Computed values

[HISS] RbCoBiCl6 (space group P312), (11-20) surface, 6.7 Å film (remark: doubtful: the result may have an error that comes from the set-up or the analysis): maximum local spin moment = 2.679 Bohr magnetons
[HSE06] ZrHf2Ta2Co (space group I-4m2) (remark: doubtful): maximum local spin moment = 1.700 Bohr magnetons